First-principles data

PBEsol run on Sr2Au2HfSe5 (space group #12) finished: formation energy from the elements = -1.1 eV atom⁻¹